Compound	Space group	System	Theory	Remark	Electron affinity [eV]
Rb2Hg2SnI4	I4/mmm, #139	(101)-oriented surface, 18.8 Å film	rMS-RPBEl	-	3.93
NiCO5	P1, #1	freestanding sheet, 1 layer	HSE06	doubtful: the run may have ended in a false, metastable or unconverged electronic or spin state	4.82
PtTeCl2	P-1, #2	freestanding sheet, 2 layers	TASK	-	5.35
MgCuP	P4/nmm, #129	(001)-oriented surface, 6.1 Å film	r2SCAN	-	2.53